{"formula": "pseudomorphic Ta on bare TiN(100)", "xc": "rev-vdW-DF2", "remark": "the same calculation in r2SCAN+rVV10 missed its lab check on wetting", "wetting energy per atom for monolayer 1 (relative to unstrained bulk metal, negative if wetting is favorable) [eV]": 0.88, "formation energy per atom of monolayer 2 relative to the unstrained bulk metal [eV]": 0.09, "formation energy per atom of monolayer 3 relative to the unstrained bulk metal [eV]": 0.18, "Δγ = (EML/sub − E_sub − N E_bulk)/A [J/m²]": 1.59, "binding energy per atom of the first monolayer relative to free atoms (positive = bound) [eV]": 7.37}
{"formula": "Ag(110) substrate with a pseudomorphic Pt coating", "xc": "rev-vdW-DF2", "remark": "the same calculation in r2SCAN+rVV10 missed its lab check on wetting", "wetting energy per atom for monolayer 1 (relative to unstrained bulk metal, negative if wetting is favorable) [eV]": 0.73, "Δγ = (EML/sub − E_sub − N E_bulk)/A [J/m²]": 0.98, "first-monolayer subsurface energy relative to the surface overlayer, per atom (negative if burial is favoured) [eV]": -0.57}
{"formula": "pseudomorphic Ru on bare θ-TaN(0001), ending in Ta", "xc": "r²SCAN+rVV10", "remark": "this method missed its lab check on wetting; the slab's magnetism may be an artefact", "wetting energy per atom for monolayer 1 (relative to unstrained bulk metal, negative if wetting is favorable) [eV]": -0.38, "formation energy per atom of monolayer 2 relative to the unstrained bulk metal [eV]": 0.70, "formation energy per atom of monolayer 3 relative to the unstrained bulk metal [eV]": 0.32, "Δγ = (EML/sub − E_sub − N E_bulk)/A [J/m²]": -0.82, "binding energy per atom of the first monolayer relative to free atoms (positive = bound) [eV]": 7.05}
{"formula": "Pd(110) substrate with a pseudomorphic Co coating", "xc": "r²SCAN+rVV10", "remark": "this method missed its lab check on wetting; the program warned about an electronic state; the slab's magnetism may be an artefact; the reference is hcp Co, though this method puts fcc lower", "wetting energy per atom for monolayer 1 (relative to unstrained bulk metal, negative if wetting is favorable) [eV]": 0.05, "Δγ = (EML/sub − E_sub − N E_bulk)/A [J/m²]": 0.08}
{"formula": "pseudomorphic Ir on W(100)", "xc": "DFT (PBEsol)", "remark": "the same calculation in r2SCAN+rVV10 missed its lab check on wetting", "wetting energy per atom for monolayer 1 (relative to unstrained bulk metal, negative if wetting is favorable) [eV]": -0.94, "formation energy per atom of monolayer 2 relative to the unstrained bulk metal [eV]": 0.82, "formation energy per atom of monolayer 3 relative to the unstrained bulk metal [eV]": 0.57, "Δγ = (EML/sub − E_sub − N E_bulk)/A [J/m²]": -1.52, "binding energy per atom of the first monolayer relative to free atoms (positive = bound) [eV]": 9.32, "first-monolayer subsurface energy relative to the surface overlayer, per atom (negative if burial is favoured) [eV]": 1.30}
{"formula": "coherent epitaxial V layer on the clean WC(0001) surface with W as the outermost substrate layer", "xc": "rev-vdW-DF2", "remark": "the same calculation in r2SCAN+rVV10 missed its lab check on wetting", "wetting energy per atom for monolayer 1 (relative to unstrained bulk metal, negative if wetting is favorable) [eV]": 0.38, "formation energy per atom of monolayer 2 relative to the unstrained bulk metal [eV]": -0.27, "formation energy per atom of monolayer 3 relative to the unstrained bulk metal [eV]": 0.22, "Δγ = (EML/sub − E_sub − N E_bulk)/A [J/m²]": 0.84}
{"formula": "pseudomorphic Mo on Pd(100)", "xc": "DFT (PBEsol)", "remark": "the same calculation in r2SCAN+rVV10 missed its lab check on wetting", "wetting energy per atom for monolayer 1 (relative to unstrained bulk metal, negative if wetting is favorable) [eV]": 0.71, "formation energy per atom of monolayer 2 relative to the unstrained bulk metal [eV]": -0.03, "formation energy per atom of monolayer 3 relative to the unstrained bulk metal [eV]": 0.48, "Δγ = (EML/sub − E_sub − N E_bulk)/A [J/m²]": 1.51, "binding energy per atom of the first monolayer relative to free atoms (positive = bound) [eV]": 6.41, "first-monolayer subsurface energy relative to the surface overlayer, per atom (negative if burial is favoured) [eV]": -1.26}
{"formula": "Ta(100) substrate with a pseudomorphic V coating", "xc": "DFT (PBEsol)", "remark": "the same calculation in r2SCAN+rVV10 missed its lab check on wetting", "wetting energy per atom for monolayer 1 (relative to unstrained bulk metal, negative if wetting is favorable) [eV]": 0.03, "formation energy per atom of monolayer 2 relative to the unstrained bulk metal [eV]": 0.20, "formation energy per atom of monolayer 3 relative to the unstrained bulk metal [eV]": 0.16, "Δγ = (EML/sub − E_sub − N E_bulk)/A [J/m²]": 0.05, "first-monolayer subsurface energy relative to the surface overlayer, per atom (negative if burial is favoured) [eV]": 0.02}